| formula | method | remark | distance to the nearest Ru atom (at the easiest hop's saddle) [Å] | height above the clean surface's outermost atom (at the easiest hop's saddle) [Å] | Bader charge (at the easiest hop's saddle) [e] | magnitude of its Hirshfeld spin moment (at the easiest hop's saddle) [μB] |
|---|---|---|---|---|---|---|
| a single Ga adatom on Ru(0001) | r2SCAN+rVV10 | the program warned about an electronic state | 2.43 | 1.96 | 0.28 | 0.00 |